Simulation summary

According to r2SCAN+D3(BJ), C₅H₈O₃ [C2/c] has a reciprocal of the direction-averaged inverse hole effective mass of 2.731 m_e. According to PBEsol+SOC, Hf₂Se₆Te [P3̄1m] has a reciprocal of the direction-averaged inverse hole effective mass of 0.500 m_e. According to mBJ, LaSe₂Tl [R3̄m] has a reciprocal of the direction-averaged inverse hole effective mass of 0.427 m_e. At the SOGGA11 level, Li₃Pd₂PtSi₃Y₃ [Cc] shows a reciprocal of the direction-averaged inverse hole effective mass of 0.263 m_e and an energy relative to the Imm2 ordering of 0.042 meV atom⁻¹. At the GGA-PBEsol level, MoN₄Na₂Si [I4̄] (remark: doubtful) shows a reciprocal of the direction-averaged inverse hole effective mass of 1.589 m_e. According to HISS+SOC, Cd₂O₅U [C2/c] (+3% biaxial strain in the (001) plane, other dimensions held) (remark: doubtful) has a reciprocal of the direction-averaged inverse hole effective mass of 2.733 m_e. According to HSE06+D3, C₇H₃F₂As [P2₁/m] (remark: doubtful) has a reciprocal of the direction-averaged inverse hole effective mass of 3.016 m_e. At the GGA-PBEsol level, corundum-type Mg4Ta2O9 [P-3c1] (-0.75% biaxial strain in the (0001) plane) (remark: doubtful) shows a reciprocal of the direction-averaged inverse hole effective mass of 1.235 m_e. At the GGA-PBEsol level, CsAgO2 [Pmmm] shows a reciprocal of the direction-averaged inverse hole effective mass of 1.807 m_e, a Hill shear modulus of 21.67 GPa, an E_Hill of 56.09 GPa, a Poisson's ratio νH in the Hill approximation of 0.294 and a polycrystalline longitudinal elastic wave velocity vl of 3.541 km s⁻¹. At the r2SCAN+D4+SOC level, C₂N₂S₂Se [Pnma] (at 1 GPa) shows a reciprocal of the direction-averaged inverse hole effective mass of 1.951 m_e. According to r²SCAN, SrMg2Nb2O8 [R3m] has a reciprocal of the direction-averaged inverse hole effective mass of 2.129 m_e. At the GGA-PBEsol level, La₃LuO₉Y₂ [P3m1] (-2.25% biaxial strain in the (10-10) plane, other dimensions held) (remark: doubtful) shows a reciprocal of the direction-averaged inverse hole effective mass of 3.477 m_e. According to MGGAC, Ga₅N₆Sc [Pmm2] has a reciprocal of the direction-averaged inverse hole effective mass of 0.550 m_e. At the r²SCAN level, Hg2Zn6S7Se [P3m1] shows a reciprocal of the direction-averaged inverse hole effective mass of 0.540 m_e. At the GGA-PBEsol level, Al₃As₆BGa₂ [Cm] (+1.2% biaxial strain in the (010) plane) shows a reciprocal of the direction-averaged inverse hole effective mass of 0.147 m_e, an E(ε) − E(0) of 3.144 meV atom⁻¹ and an average in-plane normal stress (+ tensile, − compressive) of 1.989 GPa. According to r²SCAN, Hf₃O₉Pb₂Sn [P4/mmm] has a reciprocal of the direction-averaged inverse hole effective mass of 0.504 m_e. According to vdW-DF-cx, BaHf₂O₆Pb [Pmm2] (remark: doubtful) has a reciprocal of the direction-averaged inverse hole effective mass of 1.570 m_e. At the GGA-PBEsol level, CaO₇V₂Zn [C2] shows a reciprocal of the direction-averaged inverse hole effective mass of 2.252 m_e, a Hill shear modulus of 26.09 GPa, an E_Hill of 71.30 GPa, a Poisson's ratio νH in the Hill approximation of 0.366 and a polycrystalline longitudinal elastic wave velocity vl of 5.790 km s⁻¹. At the GGA-PBEsol level, cubic CaO₃Si perovskite (-2.25% biaxial strain in the (001) plane) (remark: doubtful) shows a reciprocal of the direction-averaged inverse hole effective mass of 0.879 m_e. At the SCAN level, Al₂LaO₆Y [P4/mmm] (remark: doubtful) shows a reciprocal of the direction-averaged inverse hole effective mass of 0.866 m_e. At the LDA level, AlH₆KRu [P312] (remark: doubtful) shows a reciprocal of the direction-averaged inverse hole effective mass of 3.384 m_e. According to r²SCAN, Cs₄PRb₂Sb [P6̄m2] has a reciprocal of the direction-averaged inverse hole effective mass of 1.474 m_e, a Hill shear modulus of 4.79 GPa, an E_Hill of 12.61 GPa, an elastic stiffness c11 of 18.68 GPa and an elastic stiffness c12 of 10.13 GPa. At the GGA-PBEsol level, Cs2Ba2STe2 [C2/m] shows a reciprocal of the direction-averaged inverse hole effective mass of 0.521 m_e. At the r²SCAN level, Al3PO7 [R3m] shows a reciprocal of the direction-averaged inverse hole effective mass of 2.730 m_e, a Hill shear modulus of 97.38 GPa, an E_Hill of 249.6 GPa, an elastic stiffness c11 of 313.6 GPa and an elastic stiffness c12 of 120.6 GPa. According to LDA, C₄H₆N₆Se₃ [C2/c] has a reciprocal of the direction-averaged inverse hole effective mass of 1.901 m_e. According to r²SCAN, Li3CrO3H3 [R3] (remark: doubtful) has a reciprocal of the direction-averaged inverse hole effective mass of 3.191 m_e. At the mBEEF level, C16H6Cl2N4 [P21/c] (remark: doubtful) shows a reciprocal of the direction-averaged inverse hole effective mass of 3.541 m_e. According to r²SCAN, Sr2AlNbO6 [P4/mmm] (remark: doubtful) has a reciprocal of the direction-averaged inverse hole effective mass of 1.265 m_e. At the GGA-PBEsol level, Na2ScSbSe2S2 [P2/m] shows a reciprocal of the direction-averaged inverse hole effective mass of 0.335 m_e. According to GGA-PBEsol, BiO₂ [C2/c] (+1% biaxial strain in the (001) plane) has a reciprocal of the direction-averaged inverse hole effective mass of 1.779 m_e, an E(ε) − E(0) of 1.235 meV atom⁻¹ and an average in-plane normal stress (+ tensile, − compressive) of 1.595 GPa. At the HSE level, CdCu₂GeS₃Se [Cm] (remark: doubtful: two programs disagree under PBEsol) shows a reciprocal of the direction-averaged inverse hole effective mass of 0.457 m_e. At the r²SCAN level, Cs2SnPbSe6 [P1] shows a reciprocal of the direction-averaged inverse hole effective mass of 1.842 m_e.